- NaCl-type InAs: GFN1-xTB (tight binding) relative energy E_rel (reference: P4/mmm structure) -453.5 meV per atom
- MgIn3 (I4/mmm): DFT (PBEsol) (remark: doubtful: it includes the strain energy of another functional's geometry) relative energy E_rel (reference: P4/mmm structure) -11.35 meV per atom
- Pb2ZrNbO6 (P4mm): SevenNet-0 (machine-learned potential) relative energy E_rel (reference: P4/mmm structure) -13.21 meV per atom
- CuIn (P4/mmm), started as Cmmm: DFT (LDA) (remark: doubtful: it includes the strain energy of another functional's geometry) relative energy E_rel (reference: P4/mmm structure) -2.48 meV per atom
- KLaSn2O6 (P4/mmm), started as Cm: DFT (PBEsol) relative energy E_rel (reference: P4/mmm structure) 0.01 meV per atom
- Pb2SnTiO6 (R3m): DFT (PBE) relative energy E_rel (reference: P4/mmm structure) -28.65 meV per atom
- ordered PbZr0.5Ti0.5O3 (R3m): MACE-MPA-0 (machine-learned potential) relative energy E_rel (reference: P4/mmm structure) -43.67 meV per atom
- NiPd (Pm-3m): DFT (LDA) (remark: doubtful: the k-mesh, or the interpolation on it, may be too coarse) relative energy E_rel (reference: P4/mmm structure) 35.22 meV per atom
- Mg3ZnO4 (Cmmm): WC (remark: doubtful: it includes the strain energy of another functional's geometry) relative energy E_rel (reference: P4/mmm structure) -0.46 meV per atom
- ordered BaZr0.5Ti0.5O3 (P4mm): DFT (PBEsol) (remark: doubtful: it includes the strain energy of another functional's geometry) relative energy E_rel (reference: P4/mmm structure) -10.04 meV per atom
- NaPb (R-3m): DFT (r2SCAN) (remark: doubtful) relative energy E_rel (reference: P4/mmm structure) 74.99 meV per atom
- TaRu (R-3m): PET-OMAD-S (machine-learned potential) relative energy E_rel (reference: P4/mmm structure) 245.7 meV per atom